DFT results

With rev-vdW-DF2, we obtain for a single Hf_Mo defect on a site 2.3 Å under the stepped (321) surface of Mo (remark: this method missed its lab check on pure metals) a substitution energy of Hf for Mo relative to bulk Hf and bulk Mo of -0.45 eV and a solute segregation energy (zero at the corresponding site 4.0 Å deep, negative where this site is more stable) of 0.00 eV.
Calculations on Be-substituted Pbca Hf0.5Zr0.5O2 (antipolar orthorhombic), Be/(all cations) = 3.12%, compensating O vacancy site fraction = 1.56% (stress-free, one quasi-random Zr16Hf15BeO63 cell) with HSE06 on r2SCAN+rVV10 geometries (remark: not checked against measurements) yield a computed E_g (counting any defect levels) of 5.54 eV.
With LC-ωPBE-D3(BJ)/SMD//B3LYP-D4 with no outer waters and a literature proton hydration energy, we obtain for the aqueous equilibrium [Cd(C3H4N2)(H2O)5]²⁺ ⇌ [Cd(C3H3N2)(H2O)5]⁺ + H⁺ (ligand, in any protonation state: pyrazole) (remark: the same calculation in ωB97M-V/SMD missed its lab check; the method's mean absolute error on like measurements is 4.1 log units) a negative base-10 logarithm of the acid dissociation constant at 25 °C of 11.5.
Calculations on the transition state of the gas-phase reaction Al(CH3CH(CH3)O)(CH3)2 + HOSiH2OSiH2OH → Al(OSiH2OSiH2OH)(CH3CH(CH3)O)(CH3) + CH4 (singlet path, step 2 of 2; path: direct proton transfer from the second OH; second reactant: a molecular model of a pair of neighbouring silanols; surface modeled: silica) with ωB97X-D3(BJ) yield an Al-C bond length (bond that breaks during the reaction) of 3.52 Å, a MBO of the Al–C bond that breaks in the reaction of 0.05, a H-O distance (shorter bond that the reaction breaks) of 1.23 Å, a H-O Mayer bond order (shorter bond that the reaction breaks) of 0.44, a H-O distance (longer bond that the reaction breaks) of 3.03 Å and a H-O Mayer bond order (longer bond that the reaction breaks) of 0.00.
With HSE06 (partly with r2SCAN force constants) + T-matrix and Boltzmann transport, we obtain for Mn on Si's site in 4H-SiC [P63mc] (4H polytype, quasi-cubic (k) Si site, charge +1, 2 unpaired electrons, no free-carrier scattering, 1e20 defects/cm³) (remark: the same calculation in r2SCAN missed its lab check on dopants that give free carriers; the defect's scattering is probably a little low; leaves out scattering by the defect's spin or reorientation; from a small supercell, whose images affect the defect strongly) a mode-averaged phonon-defect scattering rate at ν = 2 THz of 0.18 ns⁻¹, a mode-averaged phonon-defect scattering rate at ν = 3 THz of 1.1 ns⁻¹, a mode-averaged phonon-defect scattering rate at ν = 4 THz of 4.8 ns⁻¹, a mode-averaged phonon-defect scattering rate at ν = 6 THz of 160 ns⁻¹, a mode-averaged phonon-defect scattering rate at ν = 8 THz of 110 ns⁻¹ and a mode-averaged phonon-defect scattering rate at ν = 12 THz of 77 ns⁻¹.
With TASK on r2SCAN geometries, we obtain for 4H-SiC (P63mc) with N on 2.08% of the C sites (1.0×10²¹ cm⁻³) (periodic array of neutral dopants, site beside 4 Si (quasi-cubic), at the undoped r2SCAN lattice, site symmetry 3m, no spin-orbit coupling) (remark: the same calculation in HSE06 missed its lab check; another form is close in energy, and other methods may prefer it) a computed ΔE_g on doping (host-like band edges) of -0.053 eV.
With ωB97M-V//PBE0-D3(BJ), we obtain for the gas-phase reaction [ZnMeEt]2 → 2 ZnMeEt (remark: not checked against measurements; the dimer is a loose pair) a dissociation enthalpy at 298 K of 19.2 kJ/mol, a Gibbs free energy change of the reaction at 298 K and 1 bar of -32 kJ/mol, a Gibbs free energy change of the reaction at 500 K and 1 bar of -71 kJ/mol and a Gibbs free energy change of the reaction at 700 K and 1 bar of -109 kJ/mol.
With binary-encounter-Bethe (BEB) theory on Hartree-Fock orbitals with an ωB97M-V threshold, we obtain for gaseous SnEtCl (name: chloro(ethyl)tin) (remark: not checked against measurements) a total electron impact ionisation cross-section at 10 eV of 0.408 Å², a total electron impact ionisation cross-section at 12 eV of 0.968 Å², a total electron impact ionisation cross-section at 15 eV of 2.68 Å², a total electron impact ionisation cross-section at 20 eV of 5.86 Å², a total electron impact ionisation cross-section at 30 eV of 9.92 Å² and a total electron impact ionisation cross-section at 50 eV of 12.8 Å².
With transition-state theory on rev-vdW-DF2//r2SCAN+rVV10, we obtain for MoO2Cl2 adsorbed on a full inhibitor layer of 1,3-diisopropylimidazol-2-ylidene (bound by IiPr + H* → C9H17N2*; 0.7 per nm²) on amorphous SiO2 with 4.1 OH per nm² (1.45 nm² cell, gas at 10 Pa) (remark: not checked against measurements; one patch of a glass that a learned potential made; the slab has a lower form; with estimated vibrations) a log10(equilibrium coverage) of the molecularly adsorbed species at 400 °C, as a fraction of sites and with reactions neglected of -4.5.
Calculations on Mg2Rh [I4/mmm] with RPBE + Boltzmann transport with electron-phonon scattering (remark: the same calculation in r2SCAN missed its lab check) yield a phonon-limited electrical resistivity along a at 295 K of 7.45 uOhm cm, an electrical resistivity due to phonon scattering at 295 K, current along c of 5.39 uOhm cm, an electron-phonon resistivity ρ_e-ph at 295 K (inverse of the orientationally averaged conductivity) of 6.60 uOhm cm and an EMFP at 295 K (ρλ product / phonon-limited resistivity) of 20.4 nm.
With r2SCAN, we obtain for the P42/nmc tetragonal modification of ZrO2 (clamped to the polar phase's (011) plane at +1% biaxial strain, in its own lowest orientation) (remark: the same calculation in r2SCAN+rVV10 missed its lab check; functionals disagree widely) an average low-frequency dielectric constant at constant strain of 101.5, a static permittivity normal to the film at fixed strain, with its fourfold axis in the film's plane of 67.2, a lowest eigenvalue of the clamped static dielectric tensor of 17.4, a median principal value of the static relative permittivity tensor, constant strain of 67.2 and a highest principal component of the static clamped-strain permittivity of 219.9.
With ωB97M-V//ωB97X-D3(BJ), we obtain for the process e⁻ + AlCl(NCO) → AlCl⁻ + NCO (DEA, gas phase) (remark: not checked against measurements) a reaction threshold energy from thermochemistry at 0 K of 2.94 eV.
Calculations on the reaction RuO4 → RuO4* (in which the surface's Si-N bond parts) at a full inhibitor layer of acetylacetone (enol) (bound by Hacac + NH2* → C5H7O2* + NH3; 3.4 per nm²), less one molecule per cell, on a-Si3N4 with 4.3 NH2/nm² and 4.3 NH/nm² (1.16 nm² cell, gas at 10 Pa) with transition-state theory on optB88-vdW//r2SCAN+rVV10 (remark: not checked against measurements; from a constrained structure, not a true saddle; its edge-sharing tetrahedra may be unusually reactive; one patch of a glass that a learned potential made; other bonds change too; the final products' energy is unknown; the slab has a lower form; with estimated vibrations) yield a lg(r_net / s⁻¹) per site, competing pathways excluded, T = 150 °C of -43.6, a lg(r_net / s⁻¹) per site, competing pathways excluded, T = 250 °C of -35.1 and a lg(r_net / s⁻¹) per site, competing pathways excluded, T = 350 °C of -29.3.
With r2SCAN ΔSCF on r2SCAN+rVV10 geometries, we obtain for a C atom (bonded to H, O and C, and to O of the surface) of intact adsorbed MeCHO on hydroxylated (-111) surface of monoclinic HfO2 with 2.3 terminal and 2.3 bridging OH groups per nm² (coverage 0.76 per nm²) (remark: not checked against measurements; a bond of the surface opens) a core-level C 1s binding-energy shift (relative to C bonded to H, O and C in gaseous MeCHO) of -1.64 eV, an initial-state part of the C 1s shift (relative to C bonded to H, O and C in gaseous MeCHO) of 0.42 eV and a final-state (screening) part of the C 1s shift (relative to C bonded to H, O and C in gaseous MeCHO) of -2.06 eV.
Calculations on a freestanding (112) thin film (t = 0.66 nm) of NbP [I41md] (6 atomic layers, unlike faces with the top one Nb-terminated, 300 K, current along [1-10]) with PBEsol + non-self-consistent spin-orbit coupling on rescaled r2SCAN geometries (remark: not checked against measurements; functionals differ widely on its moments) yield a ballistic conductance normalised to width of 4.58 G₀/nm, a ballistic conductance per unit area of 0.544 ×10¹⁵ S/m², a per-area ballistic conductance ratio (G/A)/(G/A)_bulk of 8.44 and a conductivity relative to bulk at the same constant relaxation time of 3.65.
With HSE06, we obtain for O-vacancy defect in a-In-Ga-Zn-O of metal composition In:Ga:Zn = 4:1:1 (atomic) (remark: a learned potential made the glass; not checked against measurements; the RPA puts such levels lower in energy; leaves out sites that trap nothing; some of its traps are shallow in r2SCAN, and may ionise in a larger cell) a σ of ε(+2/0) over sites of 0.32 eV, a spread (1σ) of the +2/0 defect transition level over sites, once any downhill hop has occurred in each charge state of 0.31 eV and an inter-site standard deviation of the ε(+2/0) transition level, same-site charge states of 0.31 eV.